First-principles data

1. Ba2MgAg3Zn4 (space group P-4m2), neutral Zn interstitial, 30-atom cell: r²SCAN largest displacement magnitude among host-lattice atoms 1.098 Å
2. Zn3GeSb4 (space group I-42m), neutral C interstitial, 32-atom cell: r²SCAN largest displacement magnitude among host-lattice atoms 1.911 Å
3. InGa4NAs4 (space group Cm), neutral As-on-Ga antisite (site 4 of 4), 30-atom cell: r²SCAN (remark: doubtful: the k-mesh, or the interpolation on it, may be too coarse) largest displacement magnitude among host-lattice atoms 0.118 Å
4. ordered In0.75Ga0.25N (space group I-42m, #121), H_i^{0}, 32 atoms per supercell: r²SCAN largest displacement magnitude among host-lattice atoms 0.218 Å
5. BaMoO6Sb (space group P312, #149), O_i^{0}, 27 atoms per supercell: r²SCAN largest displacement magnitude among host-lattice atoms 0.876 Å
6. O6Ta3Ti (space group R-3, #148), H_i^{0}, 40 atoms per supercell: r²SCAN largest displacement magnitude among host-lattice atoms 0.023 Å
7. Ca3Zn (space group Cmcm, #63), B_i^{0}, 24 atoms per supercell: r²SCAN largest displacement magnitude among host-lattice atoms 0.211 Å
8. LiO6Pb2Sc (space group R3, #146), O_i^{0}, 40 atoms per supercell: r²SCAN largest displacement magnitude among host-lattice atoms 0.498 Å
9. Ga3In5SSe7 (space group P1, #1), Se_i^{0}, 32 atoms per supercell: r2SCAN+D3(BJ) largest displacement magnitude among host-lattice atoms 0.778 Å
10. AsCoHf (space group Pnma, #62), H_i^{0}, 24 atoms per supercell: r²SCAN largest displacement magnitude among host-lattice atoms 0.073 Å
11. S5Se3VW3 (space group P3m1, #156), H_i^{0}, 36 atoms per supercell: r2SCAN+D3(BJ) largest displacement magnitude among host-lattice atoms 0.066 Å
12. B4FeNb (space group P6/mmm, #191), O_i^{0}, 24 atoms per supercell: r²SCAN largest displacement magnitude among host-lattice atoms 0.363 Å
13. Pb3Sn3SSe5 (space group P3m1), neutral S interstitial, 36-atom cell: r²SCAN largest displacement magnitude among host-lattice atoms 0.992 Å
14. Y3RhGa3Si2 (space group P31m), neutral Y interstitial, 27-atom cell: r²SCAN largest displacement magnitude among host-lattice atoms 0.761 Å
15. Cl6LiRbTe (space group P312, #149), Kr_i^{0}, 27 atoms per supercell: r²SCAN largest displacement magnitude among host-lattice atoms 0.507 Å
16. TlSe-type In0.5Ga0.5Se, He_i^{0}, 32 atoms per supercell: r²SCAN largest displacement magnitude among host-lattice atoms 0.331 Å
17. Sr2InAs2 (space group Cc), neutral H interstitial, 30-atom cell: r²SCAN largest displacement magnitude among host-lattice atoms 1.276 Å
18. Ba5In2Sn (space group Fmmm, #69), Sn_In^{0} (site 1 of 2), 32 atoms per supercell: r²SCAN largest displacement magnitude among host-lattice atoms 0.057 Å
19. Cl6IrNaRb2 (space group I4/m, #87), V_Cl^{0} (6-fold site), 30 atoms per supercell: GGA-PBEsol largest displacement magnitude among host-lattice atoms 0.401 Å
20. Pt2Te3 (space group R-3c, #167), Te_i^{0}, 30 atoms per supercell: r²SCAN largest displacement magnitude among host-lattice atoms 0.226 Å
21. Ca5SbSn2 (space group I4/mcm, #140), N_i^{0}, 32 atoms per supercell: r²SCAN largest displacement magnitude among host-lattice atoms 0.299 Å
22. MgSn9Y2 (space group P4/mmm, #123), H_i^{0}, 24 atoms per supercell: r²SCAN largest displacement magnitude among host-lattice atoms 0.369 Å
23. Al2Zn13 (space group R-3m, #166), Al_i^{0}, 30 atoms per supercell: r²SCAN largest displacement magnitude among host-lattice atoms 0.182 Å
24. Fe14GaMn (space group Cmmm, #65), V_Fe^{0} (site 6 of 6), 32 atoms per supercell: r²SCAN largest displacement magnitude among host-lattice atoms 0.262 Å